DFT results

MoIr3 on 6H-SiC(0001) by r²SCAN with HSE06 band edges (remark: this method failed its lab check) => n-type barrier height 2.00 eV, p-type barrier height 0.91 eV